With MACE-MPA-0 (machine-learned potential), we obtain for ordered GaTa0.25Nb0.75O4 (space group C2, No. 5) a G_H of 67.18 GPa, a Hill-averaged Young's modulus of 179.0 GPa, a highest Γ-point phonon frequency of the simulation cell of 782.8 cm-1, a mixing energy relative to GaTaO4 and GaNbO4 in the P2/c structure of -0.759 meV atom⁻¹, a Poisson's ratio (Hill) of 0.332 and a longitudinal wave velocity of the polycrystalline aggregate of 6.562 km s⁻¹.
Calculations on BaCoSeSO8 (space group Cm) with PET-OMat-S (machine-learned potential) yield a G_H of 20.18 GPa, a Hill-averaged Young's modulus of 52.82 GPa, a highest Γ-point phonon frequency of the simulation cell of 1114 cm-1, a mixing energy relative to BaCoS2O8 and BaCoSe2O8 in the C2/m structure of 4.654 meV atom⁻¹, a Poisson's ratio (Hill) of 0.309 and a longitudinal wave velocity of the polycrystalline aggregate of 4.305 km s⁻¹.
Calculations on ordered Ba0.5Sr0.25Ca0.25Se0.25S0.75 (space group Pm, No. 6) with PET-MAD-S 1.6 (machine-learned potential) yield a G_H of 30.18 GPa, a Hill-averaged Young's modulus of 75.05 GPa, a highest Γ-point phonon frequency of the simulation cell of 242.2 cm-1, a mixing energy relative to Ba2SrCaSe4 and Ba2SrCaS4 in the P2/m structure of 3.811 meV atom⁻¹, a Poisson's ratio (Hill) of 0.243 and a longitudinal wave velocity of the polycrystalline aggregate of 4.708 km s⁻¹.
Calculations on Ti5Se2S2 (space group C2/m, No. 12) with PET-OMAD-S (machine-learned potential) yield a G_H of 42.71 GPa, a Hill-averaged Young's modulus of 106.5 GPa, a highest Γ-point phonon frequency of the simulation cell of 385.3 cm-1, a mixing energy relative to Ti5Se4 and Ti5S4 in the I4/m structure of -3.507 meV atom⁻¹, a Poisson's ratio (Hill) of 0.246 and a longitudinal wave velocity of the polycrystalline aggregate of 4.986 km s⁻¹.
Calculations on La2Pd3Zn6 (space group P-62m, No. 189) with PET-OMat-S (machine-learned potential) yield a G_H of 16.06 GPa, a Hill-averaged Young's modulus of 44.83 GPa, an elastic modulus C11 of 97.18 GPa, an elastic modulus C12 of 61.73 GPa, an elastic modulus C13 of 60.12 GPa and an elastic modulus C33 of 86.02 GPa.
Calculations on Ti4NbGa3 (space group I4/mcm) with SevenNet-l3i5 (machine-learned potential) yield a G_H of 33.45 GPa, a Hill-averaged Young's modulus of 91.24 GPa, an elastic modulus C11 of 184.1 GPa, an elastic modulus C12 of 84.22 GPa, an elastic modulus C13 of 73.16 GPa and an elastic modulus C33 of 175.9 GPa.
Calculations on Na5HCl4 (space group R-3m, No. 166) with PET-OMat-S+D3(BJ) (machine-learned potential) yield a G_H of 15.10 GPa, a Hill-averaged Young's modulus of 37.23 GPa, an elastic modulus C11 of 41.31 GPa, an elastic modulus C12 of 14.71 GPa, an elastic modulus C13 of 14.48 GPa and an elastic modulus C33 of 38.86 GPa.
Calculations on AgCuIn2Te4 (space group I-42m) with SOGGA yield a G_H of 16.92 GPa, a Hill-averaged Young's modulus of 45.58 GPa, an elastic modulus C11 of 63.57 GPa, an elastic modulus C12 of 42.79 GPa, an elastic modulus C13 of 42.66 GPa and an elastic modulus C33 of 62.77 GPa.
With MACE-MPA-0 (machine-learned potential), we obtain for Zn3PbSe4 (space group Pm-3m) a G_H of 31.33 GPa, a Hill-averaged Young's modulus of 80.55 GPa, a highest Γ-point phonon frequency of the simulation cell of 180.8 cm-1, a Poisson's ratio (Hill) of 0.285, a longitudinal wave velocity of the polycrystalline aggregate of 3.942 km s⁻¹ and a transverse acoustic velocity v_T in polycrystalline form of 2.160 km s⁻¹.
Calculations on SrTiSb2 (space group R-3m, No. 166) with PET-OMAD-S (machine-learned potential) yield a G_H of 28.99 GPa, a Hill-averaged Young's modulus of 73.96 GPa, an elastic modulus C11 of 88.61 GPa, an elastic modulus C12 of 28.20 GPa, an elastic modulus C13 of 43.55 GPa and an elastic modulus C33 of 88.70 GPa.
With DFT (PBEsol), we obtain for ordered FeSi0.875Ge0.125 (space group R3, No. 146) a G_H of 143.5 GPa, a Hill-averaged Young's modulus of 357.1 GPa, a highest Γ-point phonon frequency of the simulation cell of 470.5 cm-1, a mixing energy relative to FeSi and FeGe in the P213 structure of 10.74 meV atom⁻¹, a Poisson's ratio (Hill) of 0.244 and a longitudinal wave velocity of the polycrystalline aggregate of 7.867 km s⁻¹.
Calculations on Sc6As2PSb2Bi (space group C2/m, No. 12) with PET-MAD-S 1.6 (machine-learned potential) yield a G_H of 50.43 GPa, a Hill-averaged Young's modulus of 124.4 GPa, a highest Γ-point phonon frequency of the simulation cell of 283.7 cm-1, a mixing energy relative to Sc6As3Sb2Bi and Sc6P3Sb2Bi in the C2/m structure of -0.944 meV atom⁻¹, a Poisson's ratio (Hill) of 0.234 and a longitudinal wave velocity of the polycrystalline aggregate of 5.144 km s⁻¹.
Calculations on Na3TeF (space group Pm-3m, No. 221) with WC yield a G_H of 21.36 GPa, a Hill-averaged Young's modulus of 51.87 GPa, an elastic modulus C11 of 59.69 GPa, an elastic modulus C12 of 15.56 GPa, an elastic modulus C44 of 20.90 GPa and a Poisson's ratio (Hill) of 0.214.
Calculations on Zn6Te5Se (space group I222, No. 23) with SevenNet-l3i5 (machine-learned potential) yield a G_H of 20.81 GPa, a Hill-averaged Young's modulus of 55.11 GPa, a highest Γ-point phonon frequency of the simulation cell of 194.1 cm-1, a mixing energy relative to ZnTe and ZnSe in the P6422 structure of 4.897 meV atom⁻¹, a Poisson's ratio (Hill) of 0.324 and a longitudinal wave velocity of the polycrystalline aggregate of 3.666 km s⁻¹.
With MACE-MPA-0 (machine-learned potential), we obtain for TiVMoCo (space group P4mm, No. 99) a G_H of 57.13 GPa, a Hill-averaged Young's modulus of 156.7 GPa, an elastic modulus C11 of 300.7 GPa, an elastic modulus C12 of 150.6 GPa, an elastic modulus C13 of 147.7 GPa and an elastic modulus C33 of 337.9 GPa.
With PET-OMat-S (machine-learned potential), we obtain for Y5Bi4S (space group I4/m) a G_H of 31.21 GPa, a Hill-averaged Young's modulus of 79.09 GPa, an elastic modulus C11 of 122.0 GPa, an elastic modulus C12 of 33.73 GPa, an elastic modulus C13 of 16.57 GPa and an elastic modulus C33 of 132.0 GPa.
With DFT (PBEsol), we obtain for NaLiTe (space group P4/nmm) a G_H of 15.01 GPa, a Hill-averaged Young's modulus of 37.51 GPa, an elastic modulus C11 of 52.30 GPa, an elastic modulus C12 of 6.87 GPa and an elastic modulus C13 of 16.05 GPa.
Calculations on Li3TaNb2Co3Al3 (space group Cc, No. 9) with PET-OMat-S (machine-learned potential) yield a G_H of 64.08 GPa, a Hill-averaged Young's modulus of 163.6 GPa, a Poisson's ratio (Hill) of 0.277, a longitudinal wave velocity of the polycrystalline aggregate of 5.630 km s⁻¹, a transverse acoustic velocity v_T in polycrystalline form of 3.128 km s⁻¹ and a Debye temperature from elastic wave velocities of 434.2 K.
Calculations on LaPSe (space group Pnma, No. 62) with PET-OMAD-S+D3(BJ) (machine-learned potential) yield a G_H of 24.77 GPa, a Hill-averaged Young's modulus of 64.27 GPa, a highest Γ-point phonon frequency of the simulation cell of 406.2 cm-1, a Poisson's ratio (Hill) of 0.297, a longitudinal wave velocity of the polycrystalline aggregate of 3.808 km s⁻¹ and a transverse acoustic velocity v_T in polycrystalline form of 2.046 km s⁻¹.
Calculations on Nb8CuNi3Al12 (space group R-3m, No. 166) with PET-OMat-S (machine-learned potential) yield a G_H of 105.0 GPa, a Hill-averaged Young's modulus of 254.7 GPa, an elastic modulus C11 of 283.5 GPa, an elastic modulus C12 of 61.75 GPa, an elastic modulus C13 of 87.29 GPa and an elastic modulus C33 of 294.4 GPa.
With PET-OMat-S (machine-learned potential), we obtain for ZnPb2SnSe2S2 (space group P2_1/m, No. 11) a G_H of 11.51 GPa, a Hill-averaged Young's modulus of 29.22 GPa, a highest Γ-point phonon frequency of the simulation cell of 270.6 cm-1, a Poisson's ratio (Hill) of 0.269, a longitudinal wave velocity of the polycrystalline aggregate of 2.450 km s⁻¹ and a transverse acoustic velocity v_T in polycrystalline form of 1.377 km s⁻¹.
With PET-OMat-S (machine-learned potential), we obtain for InAl2P2As (space group Cm, No. 8) a G_H of 38.67 GPa, a Hill-averaged Young's modulus of 97.84 GPa, a Poisson's ratio (Hill) of 0.265, a Vickers hardness (empirical model) of 5.839 GPa, a longitudinal wave velocity of the polycrystalline aggregate of 5.785 km s⁻¹ and a transverse acoustic velocity v_T in polycrystalline form of 3.270 km s⁻¹.
Calculations on Ni7In3 (space group C2/m, No. 12) with PET-OMat-S (machine-learned potential) yield a G_H of 53.42 GPa, a Hill-averaged Young's modulus of 142.8 GPa, a Poisson's ratio (Hill) of 0.336, a longitudinal wave velocity of the polycrystalline aggregate of 4.830 km s⁻¹, a transverse acoustic velocity v_T in polycrystalline form of 2.400 km s⁻¹ and a Debye temperature from elastic wave velocities of 336.5 K.
With SevenNet-0 (machine-learned potential), we obtain for Sr6N2OF3 (space group C2/m, No. 12) a G_H of 30.13 GPa, a Hill-averaged Young's modulus of 77.54 GPa, a Poisson's ratio (Hill) of 0.287, a longitudinal wave velocity of the polycrystalline aggregate of 4.706 km s⁻¹, a transverse acoustic velocity v_T in polycrystalline form of 2.573 km s⁻¹ and a Debye temperature from elastic wave velocities of 319.8 K.
With HSE06+D3(BJ), we obtain for bismuth selenide chloride (BiSeCl) (space group P2_1/m, No. 11) a G_H of 13.71 GPa, a Hill-averaged Young's modulus of 35.02 GPa and a Poisson's ratio (Hill) of 0.277.
Calculations on ordered HfSnS2.5Se1.5 (space group Pm, No. 6) with rVV10 yield a G_H of 19.10 GPa, a Hill-averaged Young's modulus of 48.51 GPa and a Poisson's ratio (Hill) of 0.270.
With MACE-MPA-0 (machine-learned potential), we obtain for BaSrSnTiO6 (space group F-43m, No. 216) a G_H of 93.84 GPa, a Hill-averaged Young's modulus of 233.0 GPa, a highest Γ-point phonon frequency of the simulation cell of 742.2 cm-1, a Poisson's ratio (Hill) of 0.242, a longitudinal wave velocity of the polycrystalline aggregate of 6.748 km s⁻¹ and a transverse acoustic velocity v_T in polycrystalline form of 3.938 km s⁻¹.
Calculations on Zr2Pt12CuAg (space group I4/mmm, No. 139) with EAM (force field) yield a G_H of 33.29 GPa, a Hill-averaged Young's modulus of 94.41 GPa, a highest Γ-point phonon frequency of the simulation cell of 203.0 cm-1, a mixing energy relative to ZrPt6Cu and ZrPt6Ag in the P4/mmm structure of 2.841 meV atom⁻¹, a Poisson's ratio (Hill) of 0.418 and a longitudinal wave velocity of the polycrystalline aggregate of 3.657 km s⁻¹.
With PET-MAD-S 1.6 (machine-learned potential), we obtain for Ti3Cu2Ga (space group P4/mmm, No. 123) a G_H of 57.50 GPa, a Hill-averaged Young's modulus of 148.8 GPa, an elastic modulus C11 of 162.1 GPa, an elastic modulus C12 of 101.2 GPa, an elastic modulus C13 of 86.95 GPa and an elastic modulus C33 of 209.4 GPa.
With PET-OMat-S (machine-learned potential), we obtain for KNaPdS2 (space group Cmc21) a G_H of 17.07 GPa, a Hill-averaged Young's modulus of 43.94 GPa, a Poisson's ratio (Hill) of 0.287, a longitudinal wave velocity of the polycrystalline aggregate of 4.122 km s⁻¹, a transverse acoustic velocity v_T in polycrystalline form of 2.252 km s⁻¹ and a Debye temperature from elastic wave velocities of 263.1 K.
Calculations on MgYZn2In (space group F222, No. 22) with MACE-MPA-0 (machine-learned potential) yield a G_H of 31.10 GPa, a Hill-averaged Young's modulus of 80.41 GPa, a highest Γ-point phonon frequency of the simulation cell of 270.5 cm-1, a Poisson's ratio (Hill) of 0.293, a longitudinal wave velocity of the polycrystalline aggregate of 4.359 km s⁻¹ and a transverse acoustic velocity v_T in polycrystalline form of 2.359 km s⁻¹.
With MACE-MPA-0+D3(BJ) (machine-learned potential), we obtain for ordered Sb2S1.5Te1.5 (space group P2/m, No. 10) a G_H of 14.30 GPa, a Hill-averaged Young's modulus of 37.11 GPa and a Poisson's ratio (Hill) of 0.297.